Simulation summary

Stillinger-Weber (force field) gives HgZn4S2Te3 (Cm, No. 8) (biaxially strained by -0.75% in the (001) plane) a volume of 25.6 Å³/atom. PBEsol gives Ti5Co2 (C2/c) (+1% uniaxial strain along [010]) a volume of 14.8 Å³/atom. PBEsol predicts that MgMnF6 (Fm-3m, No. 225) (parallel (FM) spin order) has a volume of 13.5 Å³/atom. PBEsol gives Cr2CoGe (P4/mmm, No. 123) a volume of 11.4 Å³/atom. PBEsol predicts that ZnTl2CdF6 (P4/mmm) (at 3 GPa) has a volume of 14.9 Å³/atom. r2SCAN+rVV10 predicts that Hf2MnFeIr2Al2 (P-4m2, No. 115) (remark: doubtful) has a volume of 15.2 Å³/atom. PBEsol gives Pd8Ge (I4/mmm, No. 139) a volume of 14.5 Å³/atom. r²SCAN predicts that ScTiCu4In2 (P4/mmm, No. 123) (P4/mmm ordering, 33% unlike pairs) has a volume of 16.2 Å³/atom. r²SCAN gives Ge7Si2C (R3m, No. 160) a volume of 20.0 Å³/atom. r²SCAN gives ScAgCu2F8 (I-4, No. 82) (biaxially strained by +3.6% in the (001) plane) a volume of 12.4 Å³/atom. r²SCAN predicts that TaNb11 (Immm, No. 71) (biaxially strained by -1% in the (010) plane) has a volume of 17.9 Å³/atom. PET-OMat-S+D3(BJ) (machine-learned potential) gives Ti2Sn3S6Se4 (P3m1, No. 156) a volume of 22.1 Å³/atom.